Simulation summary

Q: What does r2SCAN+rVV10 give for the reaction Si-CH3 + HF → Si-F + CH4 of one molecule with one Si-CH3 bond in hydrogenated a-SiCN containing 39 atom % H (Si36N22C28H54 supercell) (molecule alongside but not yet reacted, at one 1.86 Å bond between the attacked Si (bonded to 2 N, 2 C) and the leaving C (bonded to 3 H, 1 Si, at 110°, 111° and 112° to the bond), selected for its low transition state) (remark: the glass is a bond-switching model)?
A: The Bader charge on Si at the site of attack is 2.98 e, the q_Bader(leaving C) is -0.76 e, the net atomic charge of the molecule's F from Bader analysis is -0.79 e and the Bader charge on the transferred H atom is 0.72 e.

Q: What does r2SCAN+rVV10 give for the reaction Si-H + H2 → Si-H + H2 of one molecule with one Si-H bond in hydrogenated amorphous silicon carbide (SiC:H) with 42% H (modelled as Si40C44H60) (at one 1.48 Å bond picked as typical, with the attacked Si bonded to H at 1.48, C at 1.85, C at 1.87 and C at 1.89 Å, and the leaving H to 1 Si, at the transition state) (remark: the glass is a bond-switching model; other bonds change too)?
A: The Bader charge on Si at the site of attack is 2.81 e, the q_Bader(leaving H) is -0.34 e, the net Bader charge on the reacting molecule's attacking H is -0.51 e and the Bader charge on the transferred H atom is 0.06 e.

Task: estimate the r2SCAN+rVV10 result for the reaction Si-O + H2O → Si-OH + H-O of one molecule with one Si-O bond in bond-switch-generated a-SiO2 of normal density (final state, one representative site with initial d(Si–O) = 1.61 Å and ∠Si–O–Si = 166°, attacked Si neighbors 4 O, leaving O neighbors 2 Si) (remark: the glass is a bond-switching model; other bonds change too; the attacked bond doesn't fully break).
Answer: Bader charge on Si at the site of attack 3.28 e, q_Bader(leaving O) -1.47 e, net atomic charge of the molecule's O from Bader analysis -1.48 e and Bader charge on the transferred H atom 0.66 e

Task: estimate the r2SCAN+rVV10 result for the reaction Si-O + H2O → Si-OH + H-O of one molecule with one Si-O bond in fluorosilicate glass (SiOF) with 7% F (modelled as Si36F8O68) (at one 1.62 Å bond picked as typical, with the attacked Si bonded to 4 O, and the leaving O to 2 Si at an angle of 135° to the bond, in the product) (remark: the glass is a bond-switching model).
Answer: Bader charge on Si at the site of attack 3.26 e, q_Bader(leaving O) -1.51 e, net atomic charge of the molecule's O from Bader analysis -1.46 e and Bader charge on the transferred H atom 0.68 e

Q: What does r2SCAN+rVV10 give for the reaction Si-O + HF → Si-F + H-O of one molecule with one Si-O bond in Si40O70 model of amorphous SiOₓ with x = 1.75 (at one 1.65 Å bond picked for a low transition state, with the attacked Si bonded to 3 O and 1 Si, and the leaving O to 2 Si at an angle of 135° to the bond, before the molecule comes) (remark: the glass is a bond-switching model)?
A: The Bader charge on Si at the site of attack is 2.45 e and the q_Bader(leaving O) is -1.64 e.

Task: estimate the r2SCAN+rVV10 result for the reaction Si-H + H2O → Si-OH + H2 of one molecule with one Si-H bond in Si-rich a-SiN:H with 13 at.% H (Si52N56H16 model) (at one 1.49 Å bond picked for a low transition state and for a low product, with the attacked Si bonded to 2 H and 2 N, and the leaving H to 1 Si, in the product) (remark: the glass is a bond-switching model).
Answer: Bader charge on Si at the site of attack 3.05 e and net atomic charge of the molecule's O from Bader analysis -1.49 e

Task: estimate the r2SCAN+rVV10 result for the reaction Si-O + H2O → Si-OH + H-O of one molecule with one Si-O bond in Si32C16O48H32 model of organosilicate glass (SiCOH) in which one bridge in four is CH2 (in the product state for one 1.63 Å bond selected for its low-energy transition state, attacked Si coordinated to 3 O and 1 C, leaving O to 2 Si at 138° to that bond) (remark: the glass is a bond-switching model).
Answer: Bader charge on Si at the site of attack 3.14 e, q_Bader(leaving O) -1.50 e, net atomic charge of the molecule's O from Bader analysis -1.48 e and Bader charge on the transferred H atom 0.67 e

Q: What does r2SCAN+rVV10 give for the reaction Si-N + H2S → Si-SH + H-N of one molecule with one Si-N bond in amorphous SiN:H containing 20 at.% hydrogen (modeled as Si44N62H26) (one typical site with d(Si–N) = 1.75 Å, CN(attacked Si) = 4 N, CN(leaving N) = 3 Si, ∠Si–N–Si = 112° and 124° to this bond, evaluated in the reactant complex) (remark: the glass is a bond-switching model)?
A: The Bader charge on Si at the site of attack is 3.09 e, the q_Bader(leaving N) is -2.29 e, the net atomic charge of the molecule's S from Bader analysis is 0.04 e and the Bader charge on the transferred H atom is -0.04 e.

Q: What does r2SCAN+rVV10 give for the reaction Si-O + HF → Si-F + H-O of one molecule with one Si-O bond in P-doped silica glass (PSG, atomic P/Si = 1/8, Si32P4O74 supercell) (at the saddle point for breaking a typical 1.61 Å bond between the Si under attack (4 O neighbors) and the leaving O (2 Si neighbors, bond angle 162°)) (remark: the glass is a bond-switching model; a higher saddle may lie on the way)?
A: The Bader charge on Si at the site of attack is 3.28 e, the q_Bader(leaving O) is -1.54 e, the net atomic charge of the molecule's F from Bader analysis is -0.84 e and the Bader charge on the transferred H atom is 0.69 e.

Q: What does r2SCAN+rVV10 give for the reaction Si-N + H2O → Si-OH + H-N of one molecule with one Si-N bond in Si40O40N18C10H14 model of amorphous SiOCN with 11 at.% hydrogen (at one 1.73 Å bond picked as typical, with the attacked Si bonded to 2 O, 1 N and 1 C, and the leaving N to 3 Si at angles of 116° and 118° to the bond, with the molecule beside it, before it reacts) (remark: the glass is a bond-switching model)?
A: The Bader charge on Si at the site of attack is 3.09 e, the q_Bader(leaving N) is -2.32 e, the net atomic charge of the molecule's O from Bader analysis is -1.25 e and the Bader charge on the transferred H atom is 0.63 e.

Q: What does r2SCAN+rVV10 give for the reaction Si-OH + H2 → Si-H + H2O of one molecule with one Si-OH bond in amorphous Si36O75H6 cell representing SiO2 with one OH per six silicon atoms (at one 1.62 Å bond picked for a low transition state, with the attacked Si bonded to 4 O, and the leaving O to 1 H and 1 Si at an angle of 118° to the bond, at the transition state) (remark: the glass is a bond-switching model)?
A: The Bader charge on Si at the site of attack is 3.20 e, the q_Bader(leaving O) is -1.42 e, the net Bader charge on the reacting molecule's attacking H is -0.57 e and the Bader charge on the transferred H atom is 0.55 e.

Task: estimate the r2SCAN+rVV10 result for the reaction Si-C + H2 → Si-H + H-C of one molecule with one Si-C bond in Si28B24N54C8H10 model of amorphous SiBCN with 8 at.% hydrogen (at one 1.77 Å bond picked for a low transition state and for a low product, with the attacked Si bonded to 2 N and 1 C, and the leaving C to 1 B and 2 Si at angles of 110° and 117° to the bond, at the transition state) (remark: the glass is a bond-switching model; other bonds change too; the attacked bond doesn't fully break).
Answer: Bader charge on Si at the site of attack 2.93 e, q_Bader(leaving C) -2.47 e, net Bader charge on the reacting molecule's attacking H -0.43 e and Bader charge on the transferred H atom 0.19 e